Calculated properties

| Formula | Space group | Case | Theory | Result |
|---|---|---|---|---|
| sapphire (alumina) | - | oxygen monovacancy complexed with magnesium incorporated on the aluminum sublattice (V_O–Mg_Al), charge 0, spin 1/2, about C1 symmetry, nucleus: Al with 5 O at 1.79 to 1.98 Å, 3.72 Å from the atom with the most spin | DD-PBE0 on HSE06 geometries | ²⁷Al quadrupolar coupling constant 5.83 MHz; Voronoi atomic spin population ρ 0.104 electrons |
| wurtzite AlN | P63mc | N on Al's site, charge -3, spin 1/2, about C1 symmetry, nucleus: Al with 5 N at 1.83 to 2.17 Å, 1.97 Å from the atom with the most spin | HSE06 | ²⁷Al quadrupolar coupling constant -7.75 MHz; electric field gradient asymmetry parameter 0.26; Voronoi atomic spin population ρ 0.001 electrons; atomic s spin population ρ_s (PAW sphere) -0.002 electrons; l = 1 component of the spin population in the atom's PAW sphere -0.003 electrons; d-orbital spin population in the atom's PAW sphere 0.001 electrons |